{"formula": "Al6As5Sb", "sg": "No. 25", "case": "neutral antimony self-interstitial (Sb_{i}), 48-atom cell, from the pure elements", "xc": "DFT-PBEsol", "formation enthalpy [eV]": 3.6}